Calculated properties

According to LAK on r²SCAN geometries, a Zn atom (bonded to 4 O; 3.74 Å from the defect) at an O vacancy holding two H (charge +2; as one H on metal and a hydroxyl; the missing O was bonded to 1 In, 1 Ga and 1 Zn; nearest metals Ga at 1.8 Å, Zn at 2.1 Å, In at 2.1 Å, Ga at 3.0 Å and Zn at 3.6 Å) in amorphous oxide with a metal composition of In:Ga:Zn = 2:1:1 (remark: such values missed their lab check; a learned potential made the glass; includes a lasting rearrangement of the glass) has a nuclear quadrupole coupling constant C_Q of ⁶⁷Zn of 26.5 MHz.
At the LAK on r²SCAN geometries level, a Zn atom (bonded to 4 O at 1.95 to 2.04 Å) (the lower in coupling of 2 such) in amorphous In-Zn oxide (In:Zn = 1:1) (defect-free, quenched sample 1) (remark: such values missed their lab check; a learned potential made the glass) shows a nuclear quadrupole coupling constant C_Q of ⁶⁷Zn of 11.1 MHz.
According to r²SCAN with semicore states, a Zn atom (bonded to 4 O at 1.93 to 2.03 Å) in amorphous oxide with a metal composition of In:Ga:Zn = 1:3:6 (quenched sample no. 2, free of defects) (remark: such values missed their lab check; a learned potential made the glass; the sign means little, as η is near 1) has a nuclear quadrupole coupling constant C_Q of ⁶⁷Zn of -15.6 MHz.
At the r²SCAN level, a Zn atom (bonded to 3 O; to 5 O without the defect; 3.32 Å from the defect) at interstitial H (charge -1; as a hydroxyl; nearest metals Zn at 2.3 Å, Zn at 2.3 Å, Zn at 2.5 Å, In at 2.6 Å and Ga at 2.7 Å) in amorphous In-Ga-Zn oxide (In:Ga:Zn = 5:1:6) (remark: such values missed their lab check; a learned potential made the glass; it may ionize in a larger cell; metals trap two of the electrons, and in HSE06 such forms are almost never as stable as charge +1; includes a lasting rearrangement of the glass) shows a nuclear quadrupole coupling constant C_Q of ⁶⁷Zn of 32.0 MHz and a quadrupole asymmetry parameter η of 0.55.
At the HSE06 on r²SCAN geometries level, a Zn atom (bonded to 5 O; 3.76 Å from the defect) at an O vacancy holding one H (charge -1; as H on metal; the missing O was bonded to 1 In, 2 Ga and 1 Zn; nearest metals Zn at 1.6 Å, In at 2.0 Å, Ga at 2.3 Å, In at 3.2 Å and Ga at 3.4 Å) in amorphous InGaZnO4 of low density (5.24 g/cm³) (remark: such values missed their lab check; a learned potential made the glass; it may ionize in a larger cell; metals trap two of the electrons, and in HSE06 such forms are almost never as stable as charge +1) shows a nuclear quadrupole coupling constant C_Q of ⁶⁷Zn of -25.0 MHz.
According to HSE06 on r²SCAN geometries, a Zn atom (bonded to 4 O at 1.91 to 2.04 Å) in Ga-Zn-O in the amorphous phase (Ga:Zn at. ratio 2:1) (quenched sample no. 2, free of defects) (remark: such values missed their lab check; a learned potential made the glass) has a nuclear quadrupole coupling constant C_Q of ⁶⁷Zn of 24.9 MHz.
At the LAK on r²SCAN geometries level, a Zn atom (bonded to 4 O; 3.60 Å from the defect) at an O vacancy holding one H (charge -1; as H on metal; the missing O was bonded to 2 Ga and 1 Zn; nearest metals Ga at 1.7 Å, Zn at 1.8 Å, Ga at 2.5 Å, Zn at 3.1 Å and Zn at 3.3 Å) in amorphous Ga-Zn oxide (Ga:Zn = 1:5) (remark: such values missed their lab check; a learned potential made the glass; metals trap two of the electrons, and in HSE06 such forms are almost never as stable as charge +1) shows a nuclear quadrupole coupling constant C_Q of ⁶⁷Zn of -20.9 MHz.
According to HSE06 on r²SCAN geometries, a Zn atom (bonded to 4 O; 2.66 Å from the defect) at an O vacancy (charge +2; the missing O was bonded to 1 In and 2 Ga; nearest metals Ga at 2.0 Å, In at 2.1 Å, Ga at 2.3 Å, Zn at 2.7 Å and In at 3.4 Å) in amorphous In-Ga-Zn oxide (In:Ga:Zn = 3:1:1) (remark: such values missed their lab check; a learned potential made the glass) has a nuclear quadrupole coupling constant C_Q of ⁶⁷Zn of -15.7 MHz.
At the LAK on r²SCAN geometries level, a Zn atom (bonded to 4 O; 3.82 Å from the defect) at an O vacancy holding one H (charge -1; as H on metal; the missing O was bonded to 1 In, 1 Ga and 2 Zn; nearest metals Zn at 1.6 Å, In at 1.6 Å, Zn at 2.1 Å, Zn at 2.4 Å and Ga at 2.9 Å) in amorphous oxide with a metal composition of In:Ga:Zn = 1:1:4 (remark: such values missed their lab check; a learned potential made the glass; it may ionize in a larger cell; metals trap two of the electrons, and in HSE06 such forms are almost never as stable as charge +1) shows a nuclear quadrupole coupling constant C_Q of ⁶⁷Zn of -15.3 MHz.
According to r²SCAN with semicore states, a Zn atom (bonded to 4 O at 1.91 to 2.10 Å) in amorphous oxide with a metal composition of In:Ga:Zn = 1:1:2 (quenched sample no. 2, free of defects) (remark: such values missed their lab check; a learned potential made the glass) has a nuclear quadrupole coupling constant C_Q of ⁶⁷Zn of 38.9 MHz.
At the LAK on r²SCAN geometries level, a Zn atom (bonded to 4 O; 3.83 Å from the defect) at an O vacancy (charge 0; the missing O was bonded to 1 In and 3 Zn; nearest metals Zn at 1.6 Å, Zn at 1.8 Å, In at 1.9 Å, Zn at 3.1 Å and Zn at 3.2 Å) in In-Zn-O in the amorphous phase (In:Zn at. ratio 1:3) (remark: such values missed their lab check; a learned potential made the glass; it may ionize in a larger cell; the sign means little, as η is near 1) shows a nuclear quadrupole coupling constant C_Q of ⁶⁷Zn of 26.8 MHz.
According to LAK on r²SCAN geometries, a Zn atom (bonded to 4 O at 1.87 to 2.09 Å) in amorphous In-Ga-Zn oxide (In:Ga:Zn = 4:1:1) (defect-free, quenched sample 4) (remark: such values missed their lab check; a learned potential made the glass) has a nuclear quadrupole coupling constant C_Q of ⁶⁷Zn of 33.8 MHz.